## KLaTiNbO₆ in F4̄3m, -0.8% uniaxial deformation along [111]
DFT (PBEsol) results
lattice constant a: 7.885 Å
density: 5.620 g/cm³
mean distance to the nearest neighbour: 2.121 Å
shortest distance from O to its first shell of neighbours: 1.955 Å
longest distance from O to its first shell of neighbours: 1.986 Å
mean transverse strain: 0.256 %

## Li₂MnTiF₈ in I4̄
PBE+U results
lattice constant a: 4.995 Å
lattice constant c: 10.34 Å

## TaNbN2 in P-6m2, +1.2% uniaxial strain along [1-100]
DFT (PBE) results
lattice constant a: 2.980 Å
lattice constant c: 5.775 Å
density: 11.38 g/cm³
mean distance to the nearest neighbour: 2.234 Å
shortest distance from N to its first shell of neighbours: 2.232 Å
longest distance from N to its first shell of neighbours: 2.254 Å

## WMoC in P3m1, -1.5% uniaxial strain along [1-100]
DFT (PBEsol) results
lattice constant a: 2.998 Å
lattice constant c: 4.659 Å
density: 13.24 g/cm³
mean distance to the nearest neighbour: 2.093 Å
shortest distance from Mo to its first shell of neighbours: 2.091 Å
longest distance from Mo to its first shell of neighbours: 2.102 Å

## Fe₂Co₂PtNi₃ in P4mm, -3% uniaxial deformation along [001]
DFT (PBE) results
lattice constant a: 3.672 Å
lattice constant c: 6.958 Å
density: 10.63 g/cm³
mean distance to the nearest neighbour: 2.488 Å
shortest distance from Fe to its first shell of neighbours: 2.455 Å
longest distance from Fe to its first shell of neighbours: 2.619 Å

## Rb₂SnF₆ in P3̄
DFT (PBE) results
lattice constant a: 6.186 Å
lattice constant c: 4.952 Å
density: 4.085 g/cm³
mean distance to the nearest neighbour: 2.232 Å
shortest distance from Rb to its first shell of neighbours: 3.011 Å
longest distance from Rb to its first shell of neighbours: 3.225 Å

## Zn₄GeSiO₈ in I4̄
DFT (PBEsol) results
lattice constant a: 7.075 Å
lattice constant c: 6.534 Å
density: 4.977 g/cm³
mean distance to the nearest neighbour: 1.776 Å
shortest distance from O to its first shell of neighbours: 1.650 Å
longest distance from O to its first shell of neighbours: 1.956 Å

## Ti₄MoN₅ in R3̄m, +1% equibiaxial strain in (0001)
DFT (PBE) results
lattice constant a: 3.026 Å
lattice constant c: 37.10 Å
density: 6.051 g/cm³
mean distance to the nearest neighbour: 2.132 Å
shortest distance from Ti to its first shell of neighbours: 2.117 Å
longest distance from Ti to its first shell of neighbours: 2.136 Å

## Ti₃Ta₃Al₂C₄ in P3̄m1
DFT (PBEsol) results
lattice constant a: 3.077 Å
lattice constant c: 18.61 Å
density: 8.579 g/cm³
mean distance to the nearest neighbour: 2.245 Å

## CuFeSe₂ in P3m1, -0.75% equibiaxial strain in (0001)
DFT (PBE) results
lattice constant a: 3.877 Å
lattice constant c: 6.563 Å
density: 5.392 g/cm³
mean distance to the nearest neighbour: 2.376 Å
shortest distance from Se to its first shell of neighbours: 2.340 Å
longest distance from Se to its first shell of neighbours: 2.426 Å
measured: unstrained CuFeSe2 (eskebornite, Pm-3m): density = 5.35 g/cm³ (directly measured)

## B₄N₃P in Cm, +0.75% equibiaxial strain in (001)
DFT (PBEsol) results
lattice constant a: 10.29 Å
lattice constant b: 2.725 Å
lattice constant c: 4.744 Å
density: 3.281 g/cm³
mean distance to the nearest neighbour: 1.633 Å
shortest distance from P to its first shell of neighbours: 1.802 Å

## Mn₄Ni₃Pd in Im3̄m, at a pressure of 8 GPa
DFT (LDA) results
lattice constant a: 5.641 Å
density: 9.292 g/cm³
mean distance to the nearest neighbour: 2.443 Å
shortest distance from Mn to its first shell of neighbours: 2.443 Å
longest distance from Mn to its first shell of neighbours: 2.443 Å
change in volume: -3.902 %

## B₂NP in P3m1
DFT (PBEsol) results
lattice constant a: 2.876 Å
lattice constant c: 4.853 Å
density: 3.181 g/cm³
mean distance to the nearest neighbour: 1.689 Å

## delta-MoN in P6₃mc, initially P63mc
DFT (PBEsol) results
lattice constant a: 5.675 Å
lattice constant c: 5.621 Å
density: 9.318 g/cm³
mean distance to the nearest neighbour: 2.132 Å
shortest distance from Mo to another atom: 2.118 Å
measured: a = 5.725, c = 5.608 Å (hexagonal, superstructure cell with doubled axes); MoN (phase not stated): density = 9180 kg/m³

## Pd3Nb2Se8 in Pbam, -2.4% uniaxial strain along [100]
DFT (PBEsol) results
lattice constant a: 10.47 Å
lattice constant b: 15.14 Å
lattice constant c: 3.550 Å
density: 6.710 g/cm³
mean distance to the nearest neighbour: 2.467 Å
shortest distance from Se to its first shell of neighbours: 2.419 Å

## YVO₂Se₂ in P4̄m2, at a pressure of 3 GPa
DFT (PBE) results
lattice constant a: 3.602 Å
lattice constant c: 8.721 Å
density: 4.841 g/cm³
mean distance to the nearest neighbour: 2.228 Å
shortest distance from O to its first shell of neighbours: 2.133 Å
longest distance from O to its first shell of neighbours: 2.133 Å